First-principles data

crystal & symmetry & functional & result & experiment \\
\hline
PrK$_2$SbS$_4$ & Cm & r²SCAN+rVV10 & density 3.60 g/cm^3; formation energy ΔE$_{cp}$ relative to the most competing phases 38 meV atom⁻¹ & - \\
Pb3AsF3 & P3m1 & rev-vdW-DF2 & density 7.89 g/cm^3; formation energy ΔE$_{cp}$ relative to the most competing phases 75 meV atom⁻¹ & - \\
CoYC & P4$_2$/mmc & r2SCAN & density 5.79 g/cm^3; formation energy ΔE$_{cp}$ relative to the most competing phases -43 meV atom⁻¹; E$_{coh}$ per atom 5.86 eV/atom; density of states at the Fermi energy 0.24 per eV per atom & - \\
KH & Fm-3m & r2SCAN & density 1.47 g/cm^3; formation energy ΔE$_{cp}$ relative to the most competing phases -90 meV atom⁻¹; E$_{coh}$ per atom 1.88 eV/atom & density 1470 kg/m³ (298 K), cohesive energy 88 kcal/mol \\
ZrLu$_3$N$_4$ & Cmmm & r2SCAN & density 10.86 g/cm^3; formation energy ΔE$_{cp}$ relative to the most competing phases -1 meV atom⁻¹; E$_{coh}$ per atom 6.79 eV/atom; density of states at the Fermi energy 0.14 per eV per atom & - \\
Tc$_3$MoZr$_2$ & P6$_3$/mmc & r2SCAN & density 9.13 g/cm^3; formation energy ΔE$_{cp}$ relative to the most competing phases 32 meV atom⁻¹; E$_{coh}$ per atom 6.25 eV/atom; density of states at the Fermi energy 1.08 per eV per atom & - \\
Pb$_3$Tm$_5$Ge & P6$_3$/mcm & PBEsol & density 11.29 g/cm^3; formation energy ΔE$_{cp}$ relative to the most competing phases -26 meV atom⁻¹; density of states at the Fermi energy 0.56 per eV per atom & - \\
Mo$_2$Te$_3$Se & P6$_3$/mmc & r²SCAN+rVV10 & density 7.38 g/cm^3; formation energy ΔE$_{cp}$ relative to the most competing phases 9 meV atom⁻¹; E$_{coh}$ per atom 4.11 eV/atom & - \\
RuMgScSb & F$\bar{4}$3m & r2SCAN & density 6.94 g/cm^3; formation energy ΔE$_{cp}$ relative to the most competing phases 245 meV atom⁻¹; E$_{coh}$ per atom 4.03 eV/atom & - \\
β-Bi$_2$Rh & - & r²SCAN+D4 & density 11.28 g/cm^3; formation energy ΔE$_{cp}$ relative to the most competing phases 21 meV atom⁻¹; density of states at the Fermi energy 0.17 per eV per atom & Bi2Rh (α, P21/c): density 12.06 g/cm³ (powder, 293 K, annealed at 250 C, immersion in CCl4) \\
IrRhLi$_2$ & P$\bar{6}$m2 & r²SCAN+rVV10 & density 9.82 g/cm^3; formation energy ΔE$_{cp}$ relative to the most competing phases 34 meV atom⁻¹; E$_{coh}$ per atom 4.33 eV/atom; density of states at the Fermi energy 0.54 per eV per atom & - \\
LiScMo3O8 & P63mc & r²SCAN+U & density 5.38 g/cm^3; formation energy ΔE$_{cp}$ relative to the most competing phases 87 meV atom⁻¹ & LiScMo3O8 (P3m1): density 5.51 g/cm³ (powder) \\
WMo3O6 & P1 & r²SCAN+U & density 7.83 g/cm^3; formation energy ΔE$_{cp}$ relative to the most competing phases 115 meV atom⁻¹ & - \\
InFeBi$_2$O$_6$ & P2$_1$/c & r²SCAN+U & density 8.81 g/cm^3 & - \\
TiGe$_2$ & P6$_2$22 & r2SCAN & density 6.77 g/cm^3; formation energy ΔE$_{cp}$ relative to the most competing phases 62 meV atom⁻¹; E$_{coh}$ per atom 4.52 eV/atom; density of states at the Fermi energy 0.42 per eV per atom & TiGe2 (TiSi2 type, Fddd): density 6.69 g/cm³ (X-ray) \\
Re$_3$B & R$\bar{3}$c & r2SCAN & density 18.44 g/cm^3; formation energy ΔE$_{cp}$ relative to the most competing phases 236 meV atom⁻¹; E$_{coh}$ per atom 7.19 eV/atom; density of states at the Fermi energy 0.56 per eV per atom & Re3B (Cmcm): density 19.4 g/cm³ \\